Crystal & Space group & Functional & Bulk elastic modulus [GPa] \\
\hline
In$_2$Rb$_2$As$_2$O & No. 12 & r2SCAN+rVV10 & 32 \\
K2AgTaTe4 & Fddd & r2SCAN+rVV10 & 19 \\